| Formula | Space group | System | Method | Remark | Result |
|---|---|---|---|---|---|
| Cu$_2$Cd$_5$ | No. 194 | +1.5% [0001] uniaxial strain | PBE+D3(BJ) | - | density of electronic states g(E) within roughly 0.4 eV on either side of the Fermi level 0.237 states/eV per atom |
| WMo$_3$N$_2$ | No. 115 | 33% unlike-species pairs, P$\bar{4}$m2 ordering | DFT-LDA | - | density of electronic states g(E) within roughly 0.4 eV on either side of the Fermi level 0.611 states/eV per atom; ΔE relative to the Pmm2 configuration 0.425 meV per atom |
| PdSbI | No. 29 | - | PBE+D3(BJ) | - | density of electronic states g(E) within roughly 0.4 eV on either side of the Fermi level 0.523 states/eV per atom |
| ZrW$_5$N$_6$ | No. 162 | +0.5% [1$\bar{1}$00] uniaxial strain | r2SCAN meta-GGA | - | density of electronic states g(E) within roughly 0.4 eV on either side of the Fermi level 0.421 states/eV per atom |
| La$_3$FeAl$_2$O$_9$ | No. 65 | - | rev-vdW-DF2 | - | density of electronic states g(E) within roughly 0.4 eV on either side of the Fermi level 0.217 states/eV per atom; spin polarisation in the vicinity of the Fermi level -77.61 %; largest local spin magnetic moment μ$_{spin}$ 1.093 Bohr magnetons |
| Co$_2$Ni$_3$Si$_{10}$ | No. 71 | +1.5% [100] uniaxial strain | DFT (PBEsol) | doubtful: the average over energy may be far from the value at the Fermi level itself, and can even change the other way | density of electronic states g(E) within roughly 0.4 eV on either side of the Fermi level 0.175 states/eV per atom |
| Al$_8$C$_3$Si$_3$ | No. 8 | under biaxial strain of +2% in the (001) plane, other dimensions fixed | DFT (PBE) | - | density of electronic states g(E) within roughly 0.4 eV on either side of the Fermi level 0.193 states/eV per atom; ⟨σ$_∥$⟩ (tension positive) 4.074 GPa |
| LaB4 | P4/mbm | - | r2SCAN meta-GGA | - | density of electronic states g(E) within roughly 0.4 eV on either side of the Fermi level 0.135 states/eV per atom |
| Sn$_3$PbGe$_4$Si$_4$ | No. 8 | +0.5% [010] uniaxial strain | revTPSS | - | density of electronic states g(E) within roughly 0.4 eV on either side of the Fermi level 0.062 states/eV per atom |
| ZrMoSn$_2$S$_4$Se$_4$ | No. 156 | - | rev-vdW-DF2 | - | density of electronic states g(E) within roughly 0.4 eV on either side of the Fermi level 0.401 states/eV per atom |
| Be$_{12}$Co | No. 139 | - | DFT (PBE) | - | density of electronic states g(E) within roughly 0.4 eV on either side of the Fermi level 0.157 states/eV per atom |
| Mn$_2$SiO$_4$ | No. 227 | - | DFT (PBEsol) | not the ground state; doubtful | density of electronic states g(E) within roughly 0.4 eV on either side of the Fermi level 0.242 states/eV per atom; spin polarisation in the vicinity of the Fermi level 45.73 % |